Calculated properties

When Tl2GeO3 [#36] is calculated with r2SCAN, the formation energy per atom is -1.32 eV per atom.

We ran r2SCAN on LiMnPd14S16 [#8] and found that its formation energy per atom is -0.52 eV per atom.

When Li2CdSiSe4 [#121] is calculated with HSE06+D3, the formation energy per atom is -0.95 eV per atom.

We ran r2SCAN on Ir3PtSn4 [#146] and found that its formation energy per atom is -0.12 eV per atom.